Calculated properties

1. substitutional F on the O site in amorphous In-Ga-O (In:Ga = 1:2), at an O site originally bonded to Ga at 1.89 Å, Ga at 2.10 Å, In at 2.21 Å, In at 2.24 Å: DFT-HSE06 (remark: a learned potential made the glass; not checked against measurements; one site in one model; may include the glass's own relaxation) Fermi level, counted upwards from the conduction band minimum, at which the ion takes two electrons and parts into a neutral O vacancy and a distant ion (charge +1) 0.51 eV
2. one F atom replacing one O atom in amorphous In-Ga-Zn oxide (In:Ga:Zn atomic ratio 1:1:2), mean over 3 sites with 1 In + 1 Ga + 2 Zn around the replaced O: DFT-HSE06 (remark: a learned potential made the glass; not checked against measurements) Fermi level, counted upwards from the conduction band minimum, at which the ion takes two electrons and parts into a neutral O vacancy and a distant ion (charge +1) 0.20 eV
3. substitutional F on the O site in amorphous Ga-Zn-O (Ga:Zn = 2:1), at an O site originally bonded to Ga at 1.84 Å, Ga at 1.86 Å, Ga at 1.87 Å: HISS (remark: a learned potential made the glass; not checked against measurements; one site in one model) Fermi level, counted upwards from the conduction band minimum, at which the ion takes two electrons and parts into a neutral O vacancy and a distant ion (charge +1) -0.35 eV
4. single F-for-O substitution in an amorphous InGaZnO4 model obtained by cooling at 270 K ps⁻¹, at an O site originally bonded to Zn at 1.89 Å, Zn at 1.95 Å, Zn at 2.10 Å, In at 2.17 Å: HISS (remark: a learned potential made the glass; not checked against measurements; one site in one model) Fermi level, counted upwards from the conduction band minimum, at which the ion takes two electrons and parts into a neutral O vacancy and a distant ion (charge +1) 0.23 eV
5. one F atom replacing one O atom in amorphous In-Ga-Zn oxide (In:Ga:Zn atomic ratio 2:3:1), at an O site originally bonded to Ga at 1.86 Å, Ga at 1.87 Å, In at 2.30 Å: DFT-r2SCAN (remark: a learned potential made the glass; not checked against measurements; one site in one model; includes a lasting rearrangement of the glass) Fermi level, counted upwards from the conduction band minimum, at which the ion takes two electrons and parts into a neutral O vacancy and a distant ion (charge +1) 0.79 eV
6. substitutional F on the O site in amorphous In-Ga-O (In:Ga = 2:1), at an O site originally bonded to Ga at 1.87 Å, Ga at 1.89 Å, In at 2.41 Å, In at 2.47 Å: HISS (remark: a learned potential made the glass; not checked against measurements; one site in one model; includes a lasting rearrangement of the glass) Fermi level, counted upwards from the conduction band minimum, at which the ion takes two electrons and parts into a neutral O vacancy and a distant ion (charge +1) 0.74 eV